| Crystal | Space group | Case | Method | Remark | Result |
|---|---|---|---|---|---|
| layered LiMoO2 | R-3m | neutral Li vacancy, 28-atom cell | DFT (r2SCAN) | doubtful: a reported test of magnetic order or of stability may not show what is said of it | electronic DOS in a window of about ±0.4 eV centered on the Fermi energy 0.338 states/eV per atom |
| Ti8Fe3CoIn4 | P1 | - | HSE03 | - | electronic DOS in a window of about ±0.4 eV centered on the Fermi energy 0.600 states/eV per atom |
| Ba2MgAl3Ge4 | C222 | Ga substitutional on Al (5-fold site), 1 in 9 | DFT (PBEsol) | - | electronic DOS in a window of about ±0.4 eV centered on the Fermi energy 0.308 states/eV per atom |
| Pd3Au2AgSn6 | C2/m | - | DFT (r2SCAN) | - | electronic DOS in a window of about ±0.4 eV centered on the Fermi energy 0.345 states/eV per atom |
| Ti2Pd3 (010) | Cmcm | 7.0 Å film | hybrid DFT (HSE06) | - | electronic DOS in a window of about ±0.4 eV centered on the Fermi energy 0.620 states/eV per atom |
| Ca3Rh8In | Cm | neutral Ca vacancy defect (next to 3 Ca, 1 In and 12 Rh), 36-atom cell | hybrid DFT (HSE06) | - | electronic DOS in a window of about ±0.4 eV centered on the Fermi energy 0.586 states/eV per atom |
| BaCuGe3 | I4mm | La substitutional on Ba, 1 in 5 | HISS | - | electronic DOS in a window of about ±0.4 eV centered on the Fermi energy 0.202 states/eV per atom |
| MgPd2Au5 | Pbam | neutral Pd vacancy defect, 32-atom cell | TASK | - | electronic DOS in a window of about ±0.4 eV centered on the Fermi energy 0.253 states/eV per atom |
| LaSc3Al8 | Cm | - | r2SCAN+SOC | - | electronic DOS in a window of about ±0.4 eV centered on the Fermi energy 0.536 states/eV per atom |
| Ti4IrRh | P4/mmm | neutral Rh-on-Ir antisite, 24-atom cell | hybrid DFT (HSE06) | - | electronic DOS in a window of about ±0.4 eV centered on the Fermi energy 0.356 states/eV per atom |
| RuIr | I41/amd | Pt substitutional on Ir, 1 in 16 | BEEF-vdW | - | electronic DOS in a window of about ±0.4 eV centered on the Fermi energy 1.046 states/eV per atom |
| SrAu3Si2 | P-1 | - | r2SCAN+SOC | - | electronic DOS in a window of about ±0.4 eV centered on the Fermi energy 0.355 states/eV per atom |
| CuGeAsSe | R3m | neutral Se interstitial, 28-atom cell | DFT (PBEsol) | - | electronic DOS in a window of about ±0.4 eV centered on the Fermi energy 0.312 states/eV per atom |
| Zr3Ti2Pt3 | P63/mcm | neutral Ti vacancy defect, 32-atom cell | hybrid DFT (HSE06) | - | electronic DOS in a window of about ±0.4 eV centered on the Fermi energy 0.645 states/eV per atom |
| SrPtIn4 | P21/m | neutral In interstitial, 24-atom cell | OFR2 | - | electronic DOS in a window of about ±0.4 eV centered on the Fermi energy 0.311 states/eV per atom |
| HfTi2Ge2 | P4/mbm | neutral Hf vacancy defect, 30-atom cell | mBEEF | - | electronic DOS in a window of about ±0.4 eV centered on the Fermi energy 0.715 states/eV per atom |
| Zr5Ir3 | P63/mcm | Rh substituting for Ir, 1 in 12 | r2SCAN+rVV10 | - | electronic DOS in a window of about ±0.4 eV centered on the Fermi energy 0.808 states/eV per atom |
| HfGa3 | Fmmm | - | DFT-LDA | - | electronic DOS in a window of about ±0.4 eV centered on the Fermi energy 0.276 states/eV per atom |
| BaCa2LaCu | P4/mmm | - | DFT (PBEsol) | - | electronic DOS in a window of about ±0.4 eV centered on the Fermi energy 1.154 states/eV per atom |
| Ba2CaRuO6 | I4/m | S substitutional on O (site 2 of 2), 1 in 18 | hybrid DFT (HSE06) | not the ground state | electronic DOS in a window of about ±0.4 eV centered on the Fermi energy 0.034 states/eV per atom; spin polarization around the Fermi energy 51.75 %; total magnetic moment per cell 6 Bohr magnetons; largest on-site spin moment 1.200 Bohr magnetons |
| TaNbRu4Co2 | P4/mmm | neutral Co-on-Ru antisite, 32-atom cell | DFT (PBEsol) | - | electronic DOS in a window of about ±0.4 eV centered on the Fermi energy 1.077 states/eV per atom |
| Ca2Pt4Ga3Al | P-4m2 | - | HSEsol | - | electronic DOS in a window of about ±0.4 eV centered on the Fermi energy 0.342 states/eV per atom |
| TiMoAlN | P63mc | V substituting for Mo, 1 in 8 | DFT (r2SCAN) | - | electronic DOS in a window of about ±0.4 eV centered on the Fermi energy 0.548 states/eV per atom |
| MgRuAs | P-62m | - | v2-sregTM | - | electronic DOS in a window of about ±0.4 eV centered on the Fermi energy 0.461 states/eV per atom |